First-principles data

Compound & Symmetry & Case & measured & Functional & Remark & Result \\
\hline
monoclinic YAl2BN4 & Pm, #6 & - & - & PBE & - & volume 12.3 Å³/atom \\
tetragonal Ga2PSb & P-4m2, #115 & lattice fixed to that of Ga2AsSb & - & SevenNet-l3i5 (machine-learned potential) & - & bulk modulus 40 GPa \\
Ga3Al4NAs6 & R3m & - & - & r2SCAN & - & formation energy -0.46 eV/atom \\
orthorhombic TaW & Cmmm, #65 & - & - & SevenNet-l3i5 (machine-learned potential) & - & volume 17.1 Å³/atom \\
monoclinic Sc7InN8 & P2/m, #10 & biaxially strained by +3% in the (001) plane & - & PBE & doubtful: the gap is so narrow that the bands may be inverted & electron effective mass 0.28 m_e \\
BaTiO3 & Amm2 & -1.5% uniaxial strain along [010] & unstrained BaTiO3 (P4mm): band gap 3.4 eV (bulk) & r²SCAN0 & - & computed band gap 4.59 eV \\
orthorhombic Ti2CN & Pmm2, #25 & uniaxial strain ∥ [010]: +1.6% & - & r2SCAN & - & volume 10.4 Å³/atom \\
B1 magnesium selenide & - & - & - & WC & - & energy relative to the zinc blende structure -52.49 meV/atom \\